[r2SCAN+D3(BJ)] N3Cl (Cmc21): unit-cell edge length b = 11.61 angstrom, theoretical density = 1.896 g/cm^3, mean nearest-neighbor separation = 1.315 angstrom